Computed values

[r2SCAN] TiHf2NbC4 (P2/m), neutral C vacancy (next to 3 Hf, 2 Nb and 1 Ti), 32-atom cell: density of states within about 0.4 eV of the Fermi level = 0.221 states/eV per atom
[LDA] C1 Ga1 V2 (R3m): density of states within about 0.4 eV of the Fermi level = 0.543 states/eV per atom
[r2SCAN] Al3 As1 N2 (P63mc): density of states within about 0.4 eV of the Fermi level = 0.083 states/eV per atom
[rMS-RPBEl] ordered Zr1.5Ti0.5Ge (Fmm2): density of states within about 0.4 eV of the Fermi level = 0.623 states/eV per atom
[r2SCAN] Ge3 Mo1 Pd2 (Pmc21), neutral Pd-on-Ge antisite (next to 2 Ge, 1 Mo and 5 Pd), 24-atom simulation cell: density of states within about 0.4 eV of the Fermi level = 0.377 states/eV per atom
[HISS] Ag2 Ru1 Sc3 (P4/mmm): density of states within about 0.4 eV of the Fermi level = 0.462 states/eV per atom
[HSE06] Pd8 Zr1 (Immm): density of states within about 0.4 eV of the Fermi level = 0.587 states/eV per atom
[HSE06] Ge1 Sc2 Te1 (R-3m): density of states within about 0.4 eV of the Fermi level = 0.116 states/eV per atom
[r2SCAN] Fe1 Mn1 Ni4 Pt2 (Pmm2): density of states within about 0.4 eV of the Fermi level = 0.497 states/eV per atom, spin polarisation near the Fermi level = -35.42 %, largest spin moment on one atom = 3.913 μB
[LDA] Ag2Cu (P3m1): density of states within about 0.4 eV of the Fermi level = 0.276 states/eV per atom
[optB88-vdW] Cd3 Ru1 Zn3 (C2/m): density of states within about 0.4 eV of the Fermi level = 0.395 states/eV per atom
[PBEsol] P3 Sb1 Ti1 (Pm): density of states within about 0.4 eV of the Fermi level = 0.490 states/eV per atom, shear modulus (Hill average) = 40.45 GPa, Young's modulus (Hill average) = 106.2 GPa, highest zone-centre vibration of the computed cell = 363.9 cm⁻¹, Poisson's ratio (Hill average) = 0.312, longitudinal speed of sound in a polycrystal = 5.559 km/s
[r²SCAN+SOC] Ca2 Ga3 In1 Rh4 (C222), La substitutional on Ca, on 1 of 6 sublattice sites: density of states within about 0.4 eV of the Fermi level = 0.406 states/eV per atom
[r2SCAN] Zr3TiN4 (I4/mmm), C substituting for N (next to 1 Ti and 5 Zr), 1 in 16: density of states within about 0.4 eV of the Fermi level = 0.376 states/eV per atom
[HSE06] B1 scandium monophosphide, S substitutional on P, on 1 of 27 sublattice sites: density of states within about 0.4 eV of the Fermi level = 0.087 states/eV per atom
[optB88-vdW] CaCd2 (P63/mmc): density of states within about 0.4 eV of the Fermi level = 0.478 states/eV per atom
[HSE06] C6 Ti5 Zr1 (P-3m1), neutral Ti-site vacancy (site 3 of 3), 48-atom simulation cell (remark: doubtful: the cell's symmetry or starting geometry may have kept it from a lower structure): density of states within about 0.4 eV of the Fermi level = 0.184 states/eV per atom
[PBEsol] ScZnIn (P31m), Mg substituting for Zn (next to 3 In and 6 Sc), 1 in 9: density of states within about 0.4 eV of the Fermi level = 0.646 states/eV per atom
[r2SCAN] Co2 Mn1 Sn3 (Cmmm): density of states within about 0.4 eV of the Fermi level = 0.619 states/eV per atom, spin polarisation near the Fermi level = -11.59 %, largest spin moment on one atom = 3.428 μB
[LDA] Au5Ag7 (Pmm2), neutral Au interstitial, 36-atom cell (remark: doubtful): density of states within about 0.4 eV of the Fermi level = 0.253 states/eV per atom
[r2SCAN] CaGe2 (P-3m1), neutral Ge vacancy (site 3 of 4), 36-atom cell: density of states within about 0.4 eV of the Fermi level = 0.181 states/eV per atom
[LDA] Al1 Cu4 Pt3 (R3m), Mn substitutional on Cu (site 4 of 4), x_Mn = 25%: density of states within about 0.4 eV of the Fermi level = 0.729 states/eV per atom, spin polarisation near the Fermi level = 8.51 %, net spin moment of the cell = 3.224 μB, largest spin moment on one atom = 2.997 μB
[PBEsol] La2 N2 Zn1 (I4/mmm), P substitutional on N, on 1 of 10 sublattice sites: density of states within about 0.4 eV of the Fermi level = 0.358 states/eV per atom
[BLYP] Al2 Ir1 O6 (P42/mnm): density of states within about 0.4 eV of the Fermi level = 0.411 states/eV per atom
[r²SCAN+SOC] Ag9 Bi1 In2 (P4/mmm), neutral In self-interstitial, 24-atom simulation cell: density of states within about 0.4 eV of the Fermi level = 0.264 states/eV per atom
[TM] As1 Co5 Cr1 (P4/mmm) (remark: doubtful): density of states within about 0.4 eV of the Fermi level = 0.960 states/eV per atom, spin polarisation near the Fermi level = -48.35 %, largest spin moment on one atom = 1.242 μB
[r²SCAN+D3(BJ)] Hf1 N5 Ti3 V1 (Cm): density of states within about 0.4 eV of the Fermi level = 0.396 states/eV per atom
[PBEsol] aluminium (I4/mmm), Bi on a lattice site, on 1 of 36 sublattice sites: density of states within about 0.4 eV of the Fermi level = 0.402 states/eV per atom
[r²SCAN+D3(BJ)] C4 N1 O3 Ti8 (R-3m), neutral Ti-site vacancy (next to 3 C, 1 N and 2 O), 32-atom simulation cell: density of states within about 0.4 eV of the Fermi level = 0.333 states/eV per atom
[r²SCAN+D3(BJ)+SOC] Mo1 Nb2 Ru1 (Fm-3m), neutral Ru-site vacancy, 32-atom simulation cell: density of states within about 0.4 eV of the Fermi level = 0.425 states/eV per atom
[HSE06] MgMn6Sn6 (P6/mmm), Si substituting for Sn (site 1 of 3), 16.7% Si: density of states within about 0.4 eV of the Fermi level = 0.404 states/eV per atom, spin polarisation near the Fermi level = -33.24 %, largest spin moment on one atom = 3.518 μB
[HSE06] Co2 Fe1 In1 (Immm): density of states within about 0.4 eV of the Fermi level = 0.463 states/eV per atom, spin polarisation near the Fermi level = -50.47 %, largest spin moment on one atom = 3.391 μB